crystal  space group  case  theory  remark  result
gas-phase reaction Pd(allyl)(hfac) → Pd(hfac) + allyl  -  hfac: hexafluoroacetylacetonato  PBE0-D3(BJ)  -  Pd-C bond distance to the departing ligand in the reactant complex 2.091 Å; summed Wiberg-Mayer bond order to the departing ligand 1.38; QTAIM charge of the leaving ligand in the reactant 0.08 e; vertical electronic dissociation energy (unrelaxed fragments) 344 kJ/mol
gas-phase dissociation ScHEt2 → ScHEt + C2H5  -  -  B2GP-PLYP-D3(BJ)//ωB97X-D3(BJ)  not checked against measurements  bond dissociation energy at 0 K 2.87 eV
amorphous organosilicate dielectric (SiCOH) averaging 0.67 methyl groups per silicon atom (simulated as Si27C18O45H54)  -  one NO molecule, deepest energy well in a single cell, centered 3.09 Å from the closest atom of the undisturbed matrix, with a closest contact of 2.63 Å between O and H  r2SCAN on r2SCAN+rVV10 geometries  not checked against measurements; the glass is a bond-switching model; the search can miss sites where the gas takes an electron or reacts  ΔE_sol (free gas → dissolved state, negative if exothermic) -0.13 eV
the gas-phase reaction BH2(NHtBu) → BH2 + NHtBu  -  -  a collision-limit estimate on CCSD(T)//PBE0-D3(BJ)  not checked against measurements  upper-limit estimate of log10(k∞ / s⁻¹) at T = 200 °C -43.2; upper-limit estimate of log10(k∞ / s⁻¹) at T = 300 °C -32.3; upper-limit estimate of log10(k∞ / s⁻¹) at T = 400 °C -24.5
amorphous In2O3  -  O atom (bonded to 3 In; 3.24 Å from the defect) at an O vacancy (charge +2; the missing O was bonded to 4 In; nearest metals In at 2.2 Å, In at 2.5 Å, In at 2.9 Å, In at 3.0 Å and In at 3.6 Å)  DFT-r2SCAN  not checked against measurements; a learned potential made the glass; without the cell's charged background, about 0.2 eV higher per unit of positive charge; with the core hole its sign may differ  O 1s binding energy shift in the initial-state approximation, relative to the O mean in the pristine film -0.34 eV; change in the atom's initial-state O 1s binding energy on introducing the defect -0.06 eV
amorphous HfO2 with 6.7 OH/nm²  -  reaction Hf(NEtMe)4 → HfC12H32N4(H)* (in which the surface's O-H bond parts, with what it took from the surface in brackets; Hf(NEtMe)4 = tetrakis(ethylmethylamido)hafnium) at a full inhibitor layer of butylphosphonic acid (bound by BuPO3H2 + OH* → PC4H10O3* + H2O; 3.3 per nm²), less one molecule per cell,, 10 Pa gas pressure, 1.19 nm² cell  transition-state theory on ωB97M-V//r2SCAN+rVV10  not checked against measurements; from a constrained structure, not a true saddle; one patch of a glass that a learned potential made; the product can fall back, so it assumes a further step that takes 1 s; with estimated vibrations  log10 of the site-normalised net rate (s⁻¹) at 150 °C, parallel reactions not considered 4.1; log10 of the site-normalised net rate (s⁻¹) at 250 °C, parallel reactions not considered 0.8; log10 of the site-normalised net rate (s⁻¹) at 350 °C, parallel reactions not considered -2.6
the reaction Pt(acac)* → Pt* + acac* on Si-terminated PtSi(011) (axes b < a < c)  -  acac: acetylacetonate  optB88-vdW//rev-vdW-DF2  the same calculation in rev-vdW-DF2 missed its lab check  activation energy from the adsorbed reactant 0.48 eV
wurtzite AlN with Si on 6.25% of the cation sites and compensating vacancies on 2.08% of the cation sites  -  (0001) film at 0% biaxial strain, one quasi-random Al44Si3N48 cell  r2SCAN+rVV10  -  average Z*_Born(Al) for directions perpendicular to c 2.54 e; average Born effective charge of Al along the c axis 2.70 e; average Z*_Born(Si) for directions perpendicular to c 3.08 e; average Born effective charge of Si along the c axis 3.16 e; average Z*_Born(N) for directions perpendicular to c -2.52 e; average Born effective charge of N along the c axis -2.67 e
an isolated pair of neutral Mn and Pb atoms  -  lowest electronic state found, relative to the separate atoms  scalar-relativistic r2SCAN  not checked against measurements; lacks spin-orbit coupling, which matters here  E_int at R = 1 Å 191.3 eV; E_int at R = 1.1 Å 126.2 eV; E_int at R = 1.2 Å 84.28 eV; E_int at R = 1.3 Å 56.00 eV; E_int at R = 1.4 Å 36.97 eV; E_int at R = 1.5 Å 24.30 eV
MgAgSb  F-43m  -  RPBE  without dispersion, so weakly bound layers or chains may lie too far apart  lattice parameter a 6.645 Å
gaseous SnH3(NHMe)  -  name: trihydrido(methylamido)tin  binary-encounter-Bethe (BEB) theory on Hartree-Fock orbitals with an ωB97M-V threshold  not checked against measurements  maximum total ionisation cross section by electron impact 10.4 Å²; energy of the electron-impact ionisation cross-section maximum 67 eV
amorphous In-Ga-Zn oxide (In:Ga:Zn = 3:2:1)  -  Ga atom (bonded to 5 O at 1.87 to 2.12 Å), defect-free, quenched sample 1  HSE06 on r2SCAN geometries  such values missed their lab check; a learned potential made the glass  C_Q (e²qQ/h) of ⁷¹Ga -15.1 MHz